DFT results

Crystal, Symmetry, Case, Theory, Result
NbVNi, #74, -, DFT-r2SCAN, average spin moment per V atom including induced moments 0.81 Bohr magnetons
PtCuIn4, #123, -, DFT-r2SCAN, bulk modulus B 86 GPa
melilite-type Ca2BeSi2O7, -, -, GW (G₀W₀@r2SCAN), calculated minimum direct energy gap 8.60 eV; quasiparticle renormalization factor Z at the VBM 0.81; renormalisation factor Z at the conduction-band minimum 0.87
CsNBr, #164, -, r2SCAN+rVV10, CBM effective mass 8.00 m_0
Sr2Zn3Ga4Sn, #115, -, DFT-r2SCAN, "bare Drude plasma energy 4.93 eV; minimum principal-axis bare plasma energy ħω_p,min 2.47 eV; lowest plasmon energy ħω_pl 12.63 eV; solar absorptance at zero transmittance 39 %; visible light transmittance of a 10 nm film 17 %; width of the hyperbolic frequency range 0.00 eV"
Rb2ZnU3S8, #160, -, DFT-HSE06, calculated Eg 2.28 eV
TaFeRu2, #123, -, DFT-r2SCAN, intensity reflection coefficient at 450 nm 58 %; intensity reflection coefficient at 550 nm 61 %; intensity reflection coefficient at 633 nm 60 %; intensity reflection coefficient at 650 nm 60 %
Ce6Ru2Pb, #12, ruthenium-99 Mössbauer spectra, DFT-r2SCAN, Ru isomer shift δ (vs. Ru metal) -0.06 mm/s; Ru Mössbauer quadrupole coupling constant e²qQ 1.52 mm/s; EFG tensor eigenvalue Vzz for Ru 19.7 ×10²¹ V/m²